Formula & Symmetry & System & Method & Result \\
\hline
calcium yttrium zirconium sulfide (CaY$_{2}$ZrS$_{6}$) & C2/m & - & r²SCAN+rVV10 & static dielectric constant for point-charge screening 14.6 \\
Fe2Ni3Al & P4/mmm & - & r2SCAN & enthalpy of formation -0.25 eV atom⁻¹ \\
AsRuSb & P2$_{1}$2$_{1}$2$_{1}$ & - & r2SCAN & elastic shear modulus 100 GPa; elastic modulus (E) 242 GPa \\
CsN$_{28}$Si$_{14}$Ti$_{2}$W$_{5}$ & Pm & - & r2SCAN & bulk modulus B 80 GPa \\
praseodymium nickel oxide (Pr$_{2}$NiO$_{4}$) & I4/mmm & - & r2SCAN & density ρ 7.33 g cm⁻³; energy relative to competing phases 5 meV/atom \\
strontium calcium cadmium oxide (SrCa$_{2}$CdO$_{4}$) & I4/mmm & point defect Na$_{Ca}$ & the study of a defect (r²SCAN, against HSE06's band edges) & defect formation enthalpy at mid-gap E$_{F}$ under the growth conditions most favourable to the defect -0.70 eV \\
LiMoO3 & R3c & - & r2SCAN & magnetization M 0.00 μB/atom \\
rubidium gallium selenide (RbGaSe$_{2}$) & C2/c & (1 1 1)-oriented surface & r²SCAN+rVV10 & surface energy 0.42 J m⁻² \\
La$_{2}$NP & R$\bar{3}$m & - & HSE06 & calculated lowest direct bandgap 0.39 eV; calculated fundamental gap including spin–orbit effects 0.06 eV; density ρ 5.91 g cm⁻³; energy relative to competing phases 135 meV/atom \\
zirconium niobium nitride (Zr$_{4}$NbN$_{5}$) & I4/mmm & - & r2SCAN & magnetization M 0.00 μB/atom \\
olivine-type Mg$_{2}$S$_{4}$Sn & - & point defect In$_{Sn}$ & the study of a defect (r²SCAN, against HSE06's band edges, with one trapped carrier's self-interaction removed) & defect formation enthalpy at mid-gap E$_{F}$ under the growth conditions most favourable to the defect 0.45 eV \\
TlNbO4 & P2/c & - & r2SCAN & density ρ 7.80 g cm⁻³; energy relative to competing phases -28 meV/atom; atomization energy per atom 5.35 eV atom⁻¹ \\
Ti-Cu-Al compound Ti$_{5}$CuAl$_{4}$ & P4/m & - & r2SCAN & average vacancy-set energy 1.98 eV \\
Ru2SnTe & Pmn21 & - & r²SCAN+rVV10 & density ρ 10.13 g cm⁻³; energy relative to competing phases 184 meV/atom; atomization energy per atom 4.89 eV atom⁻¹; Fermi-level density of states 0.57 per eV per atom \\
Ba$_{2}$Ge$_{2}$OS$_{6}$Zn & P$\bar{4}$2$_{1}$m & - & r2SCAN & enthalpy of formation -1.47 eV atom⁻¹ \\
barium cadmium platinum oxide (Ba$_{15}$CdPt$_{8}$O$_{24}$) & Pm & - & r2SCAN & density ρ 8.17 g cm⁻³; energy relative to competing phases 32 meV/atom; atomization energy per atom 5.12 eV atom⁻¹ \\